Calculated properties

With DFT-r2SCAN, we obtain for cubic CrMn2Ni (Fm-3m) (+1.2% biaxial strain in the (001) plane) (remark: without LO-TO splitting) a highest zone-center phonon frequency of 280 cm-1. Calculations on rhombohedral In4GaAs2Sb3 (R3m) with DFT-r2SCAN (remark: without LO-TO splitting) yield a highest zone-center phonon frequency of 215 cm-1.